DFT results

C6H18MgN4O12S2 [P-1, #2] was studied in r2SCAN+rVV10, where its energy separation ΔE to the next valence band equals 0.27 eV.
Within r2SCAN meta-GGA, AgS2 [Cc, #9] is found to have an energy separation ΔE to the next valence band of 0.00 eV.